| crystal | space group | case | theory | remark | result |
|---|---|---|---|---|---|
| BeZn4Te5 | I-4, tetragonal | in the unit cell of BeCd4Te5 | HSE06 | - | theoretical band gap 1.88 eV |
| Fe6GaSn | P-6m2, hexagonal | - | revTPSS | doubtful: it includes the strain energy of another functional's geometry | formation energy -0.06 eV/atom |